formula  symmetry  case  functional  remark  result
wet-etch step in which aqueous OH⁻ breaks the Si-N bond of the SiCN cluster model SiF3-N(CH3)2  -  associative attack at 1 molar etchant, with 3 more water molecules included explicitly  ωB97M-V/SMD//B3LYP-D4  this method missed its lab check; no saddle was found, so a constrained structure stands in for it  G(TS4) − G(separated reactants) for Si-N cleavage at 25 °C -62.3 kJ mol⁻¹
orthorhombic MoCo2B4  Immm  -  r2SCAN  not checked against measurements  Mo d-state weight in the summed PDOS at E_F 23 %; percentage Co p character of the projected density of states at the Fermi level 1 %; Co d-state weight in the summed PDOS at E_F 59 %; B s contribution to the projected density of states at the Fermi level 1 %; percentage B p character of the projected density of states at the Fermi level 15 %
initially bare Rh(111), after adsorbing 8.0 S per nm²  -  0.75 nm² cell  r²SCAN+rVV10  r2SCAN+rVV10's magnetism here may be an artefact  initial-state mean Bader charge of the surface rhodium atoms that go on to bond 1 added S -0.05 e; post-modification mean Bader charge of surface Rh bound to 1 added S 0.09 e; avg. Rh-Rh back bond length, surface before modification, intact bonds, surface Rh with 1 added S 2.668 angstrom; mean d(Rh–Rh) of intact back bonds, post-modification, surface Rh with 1 added S 2.673 angstrom
amorphous multicomponent oxide with In, Ga and Zn cations in a mole ratio of 3:1:2  -  Ga atom (with a share of the trapped electrons; neighbours O at 1.92, 1.94 and 2.05 Å; nearest metal In at 2.87 Å; 2.45 Å from the defect) at interstitial H (charge -1; as a hydroxyl; nearest metals Ga at 2.4 Å, Ga at 2.5 Å, In at 2.6 Å, In at 2.7 Å and Zn at 3.2 Å)  LAK ΔSCF on r²SCAN geometries  not checked against measurements; a learned potential made the glass; it may ionize in a larger cell; metals trap two of the electrons, and in HSE06 such forms are almost never as stable as charge +1; without the cell's charged background, about 0.2 eV higher per unit of positive charge  ΔBE(Ga 2p) relative to the Ga mean in the defect-free film -0.62 eV
4H-SiC  P63mc  F_{i}-F_{C} complex, quasi-cubic C site, spin moment 0 μB in charge state +2 and 1 μB in charge state +1  HISS  such values missed their lab check  PL FWHM (0 K, electron capture, initial charge +2) 0.28 eV; emission FWHM at 0 K for hole capture in charge state +1 0.30 eV
cubic Cu  Fm-3m  Co-B pair (Co on Cu's site and interstitial B), 108-site cell, d_pair = 1.83 Å, 4 host neighbors in common, CN(B–Cu) = 5  r2SCAN  not checked against measurements; the lone B has another site of nearly the same energy; the functionals find different magnetic states; a lower filling of the d orbitals may be missing  pair binding energy (positive when binding is favorable) 0.388 eV
c-BN  -  C_{B}-Be_{B} complex, lowest-energy configuration for each charge state  HSE06  not checked against measurements  ΔE_f (q = 0) at a hydrostatic volume change ΔV/V_0 = -1.5% 38 meV; ΔE_f (q = 0) at a hydrostatic volume change ΔV/V_0 = +1.5% -39 meV; formation energy shift for q = 0 under -2% in-plane biaxial strain on (001), energetically preferred orientation 58 meV; formation energy shift for q = 0 under +2% in-plane biaxial strain on (001), energetically preferred orientation -114 meV; formation energy at -1% strain under [110] uniaxial stress relative to the unstrained crystal, charge state 0, energetically most favourable orientation 15 meV; formation energy at +1% strain under [110] uniaxial stress relative to the unstrained crystal, charge state 0, energetically most favourable orientation -33 meV
hydroxyl-covered anatase TiO2(001) with a terminal OH density of 4.7 × 10¹⁴ cm⁻²  -  surface Ti atom (bonded to 4 O, and to 2 O of the adsorbate; 1.4 Å below the adsorbate-free surface's top heavy atom) beside the adsorbed product of the step OH* + H2O2 → OOH* + H2O, θ = 0.78 nm⁻²  r²SCAN+rVV10  the real surface's full reconstruction is left out; the product may have lower forms  shortest Ti-O bond distance 1.77 angstrom; largest bonded Ti–O distance 2.04 angstrom; shortest Ti(surface)–O(adsorbate) bond length 1.88 angstrom; d_max(Ti–O_ads) 2.08 angstrom
the gas-phase dissociative ionization e⁻ + La(NH2)(OEt)2 → La(OEt)2⁺ + NH2 + 2 e⁻  -  -  ωB97M-V//ωB97X-D3(BJ)  not checked against measurements  reaction threshold energy from thermochemistry at 0 K 8.61 eV
the reaction Ru(PhEt)(chd)* → Ru(chd)* + PhEt* on Ru(10-15) precovered with 1.2 PhEt per nm²  -  1.69 nm² cell, PhEt: ethylbenzene, chd: 1,3-cyclohexadiene  RPBE//rev-vdW-DF2  the saddle has no imaginary mode on a rigid slab; the clean surface's value is doubtful  ΔΔE_TS (covered − clean, each vs. gas phase) 0.91 eV
hexagonal MoC  P-6m2  Sn diffusion by exchange with a vacancy, replacing molybdenum, with a molybdenum-site vacancy as its partner  optB86b-vdW on r²SCAN geometries  the same calculation in r2SCAN missed its lab check  activation energy of diffusion at a fixed vacancy concentration 2.69 eV
hexagonal La2O3  P-3m1  N_{O}-Hf_{La} complex, charge 0, at a 4-fold site of O, C3v symmetry, local vibrational mode: the 2nd highest of 3, mainly a stretch of Hf-N  PBEsol at r²SCAN's lattice  its lab check passed, but had no case like this  harmonic vibrational wavenumber 578 cm^-1